When MgZnTiSnO6 [R3] is calculated with MACE-MPA-0 (machine-learned potential), the volume is 11.3 Å³/atom.

When ordered Si0.75Ge0.25O2 [C2] is calculated with r²SCAN, the bulk modulus is 16 GPa.

When CoAuSn4 [P4/mmm] is calculated with LDA, the formation energy is -0.16 eV/atom.

We ran PET-OMat-S (machine-learned potential) on W2Ir3Zn [P4/mmm] and found that its formation energy is -0.30 eV/atom.

We ran PET-OMat-S (machine-learned potential) on CaN6 [P2_1/m] and found that its formation energy is -0.23 eV/atom. When CaN6 (orthorhombic, Fddd) is measured, the formation enthalpy is 14 kJ/mol.

We ran HSE06 on GaAs [P63/mmc] and found that its density of states within about 0.2 eV of the Fermi level is 0.333 states/eV per atom and its mean Fermi velocity is 9.061 10⁵ m/s.

We ran PET-OMAD-S (machine-learned potential) on CaMg2NAs [P4/mmm] and found that its volume is 16.9 Å³/atom.

We ran PBEsol+D3(BJ)+SOC on LiLaTe2 [P-3m1] and found that its hole mass (harmonic mean over directions) is 0.411 m_e.